At the r2SCAN level, tetragonal calcium titanate (I4/mcm) (remark: doubtful) shows a hole effective mass (harmonic mean over directions) of 1.914 m0.
At the PBEsol level, tetragonal zirconia (+0.75% shear strain between [100] and [001]) (remark: doubtful) shows a hole effective mass (harmonic mean over directions) of 1.534 m0.
According to MVS, IBrCl$_{2}$ (P-1) has a hole effective mass (harmonic mean over directions) of 2.200 m0.
At the r2SCAN level, Pb4SSeTe2 (I4/mmm) shows a hole effective mass (harmonic mean over directions) of 0.140 m0 and an E − E(P4/mmm ordering) of -15.32 meV atom⁻¹.
According to BEEF-vdW, Fr2NiF6 (Fm-3m) has a hole effective mass (harmonic mean over directions) of 3.856 m0.
According to HSE06, K2Li2HfS4 (C2/m) (+2.25% shear strain between [010] and [001]) (remark: doubtful) has a hole effective mass (harmonic mean over directions) of 0.721 m0.
At the r2SCAN level, Cd$_{3}$Be$_{5}$S$_{4}$Se$_{4}$ (P3m1) (at 4 GPa) shows a hole effective mass (harmonic mean over directions) of 0.437 m0.
At the r2SCAN+D4 level, C$_{6}$H$_{5}$FN$_{2}$ (P-1) (remark: doubtful) shows a hole effective mass (harmonic mean over directions) of 4.409 m0.
At the HSE06 level, Sr$_{2}$ScAuO$_{6}$ (Fm-3m) (at 6 GPa) (remark: doubtful) shows a hole effective mass (harmonic mean over directions) of 2.402 m0.
At the PBEsol level, LuTaN$_{2}$O (P2$_{1}$/c) shows a hole effective mass (harmonic mean over directions) of 1.382 m0.
At the r2SCAN level, MgZn$_{4}$Se$_{2}$Te$_{3}$ (R3m) (+2% uniaxial strain along [11-20]) shows a hole effective mass (harmonic mean over directions) of 0.301 m0, a strain energy of 2.017 meV atom⁻¹ and a longitudinal stress in uniaxial tension (+) or compression (−) of 1.218 GPa.
At the PBEsol level, YSc$_{2}$GaN$_{4}$ (P1) (P1 order with 54% unlike pairs) (remark: doubtful: it relaxed to a cell whose proportions differ from the given one's by over 8%) shows a hole effective mass (harmonic mean over directions) of 0.496 m0 and an energy difference ΔE with respect to the Cm arrangement having 54% dissimilar-atom pairs of 16.55 meV atom⁻¹.
According to r2SCAN+D3(BJ), sulfur (S) (Cmme) has a hole effective mass (harmonic mean over directions) of 0.597 m0.
At the rev-vdW-DF2 level, hexagonal mercuric oxide (+1.5% biaxial strain in the (10-10) plane, other dimensions held) (remark: doubtful) shows a hole effective mass (harmonic mean over directions) of 1.767 m0.
According to PBEsol+D3, AsOF (Cc) (+3% biaxial strain in the (100) plane, other dimensions held) has a hole effective mass (harmonic mean over directions) of 1.667 m0.
At the r2SCAN level, RbLiCuAs (P2$_{1}$/m) shows a hole effective mass (harmonic mean over directions) of 0.300 m0.
According to PBEsol, magnesium silicon nitride (MgSiN$_{2}$) (Cm) (on the lattice of MgGeN2) (remark: doubtful) has a hole effective mass (harmonic mean over directions) of 1.426 m0.
According to rVV10, C$_{6}$FI$_{2}$N$_{3}$O$_{6}$ (C2) (at 1 GPa) (remark: doubtful) has a hole effective mass (harmonic mean over directions) of 3.554 m0.
According to MS0, Li$_{2}$RaSiSe$_{4}$ (I-42m) has a hole effective mass (harmonic mean over directions) of 0.895 m0.
According to r2SCAN, CdZn$_{3}$SiO$_{6}$ (R3m) has a hole effective mass (harmonic mean over directions) of 0.715 m0.
According to LDA, YHCl$_{2}$ (P6$_{3}$/mmc) (+1% uniaxial strain along [1-100], other dimensions held) has a hole effective mass (harmonic mean over directions) of 1.705 m0.
According to PBEsol, CsCrTe2 (R3m) (+0.5% biaxial strain in the (0001) plane) has a hole effective mass (harmonic mean over directions) of 1.978 m0, a largest single-site spin moment (m$_{max}$) of 3.087 Bohr magnetons, a magnetocrystalline anisotropy energy E$_{MCA}$ (positive favors an easy axis) of 0.053 meV atom⁻¹, an E$_{MCA}$/V (easy axis positive) of 0.270 MJ/m³, an orbital magnetic moment of the most magnetic element of 0.035 Bohr magnetons and a strain energy of 0.309 meV atom⁻¹.
At the PBEsol level, Ag3PSe4 (Pmn21) (+3% biaxial strain in the (001) plane, other dimensions held) (remark: doubtful: the gap is so narrow that the bands may be inverted) shows a hole effective mass (harmonic mean over directions) of 0.887 m0.
According to PBEsol, germanium diselenide (GeSe$_{2}$) (P4$_{1}$2$_{1}$2) (+4.5% shear strain between [100] and [001]) has a hole effective mass (harmonic mean over directions) of 0.671 m0, a median ħω of optical transitions of 3.854 eV, a strain energy of 3.884 meV atom⁻¹ and a shear component of the stress tensor of 1.062 GPa.
At the r2SCAN level, ZnBe$_{4}$SeTe$_{4}$ (Imm2) shows a hole effective mass (harmonic mean over directions) of 0.331 m0.
According to rVV10, C$_{10}$H$_{6}$Ga$_{2}$F$_{4}$N$_{4}$ (C2/m) (+3% uniaxial strain along [001], other dimensions held) (remark: doubtful) has a hole effective mass (harmonic mean over directions) of 3.564 m0.
According to r2SCAN+D3(BJ), Br (Cmce) has a hole effective mass (harmonic mean over directions) of 2.191 m0.
According to GLLB-SC, Be4CdTe5 (P3m1) has a hole effective mass (harmonic mean over directions) of 0.462 m0.
At the mTASK level, Ba2In2O5 (Ima2) (remark: doubtful) shows a hole effective mass (harmonic mean over directions) of 0.701 m0.
At the OFR2 level, Na$_{2}$AgRhCl$_{6}$ (Fm-3m) shows a hole effective mass (harmonic mean over directions) of 2.188 m0.
At the OFR2 level, IrAsS (Pmn21) shows a hole effective mass (harmonic mean over directions) of 0.471 m0 and a median ħω of optical transitions of 4.032 eV.
At the r2SCAN level, CsMg$_{2}$Zn$_{2}$As$_{3}$ (Pmmm) shows a hole effective mass (harmonic mean over directions) of 0.313 m0.